First-principles data

At the DFT (r2SCAN) level, the (01-11) surface of MgN27Sc18Y8 [P-3m1, trigonal] shows a surface energy σ of 1.7 J/m^2.

At the DFT (r2SCAN) level, the (011) surface of Si4V5 [Pnma, orthorhombic] shows a surface energy σ of 2.1 J/m^2.

At the DFT (r2SCAN) level, the (010) surface of LuMoO4 [P-1, triclinic] shows a surface energy σ of 1.0 J/m^2.

At the DFT (r2SCAN) level, the (210) surface of V2WOs [Fm-3m] shows a surface energy σ of 3.7 J/m^2.

At the r²SCAN+rVV10 level, the (001) surface of Ag3CsEr2Te5 [Cmcm, orthorhombic] shows a surface energy σ of 0.4 J/m^2.

At the DFT (PBEsol) level, the (112) surface of LaPtGe [I41md] shows a surface energy σ of 1.1 J/m^2.

According to DFT (r2SCAN), the (100) surface of As2LaNi2 [P4/nmm, tetragonal] (no spin) has a surface energy σ of 1.0 J/m^2.

According to r²SCAN+rVV10, the (10-1) surface of BiKP2S6 [P2_1, monoclinic] has a surface energy σ of 0.3 J/m^2.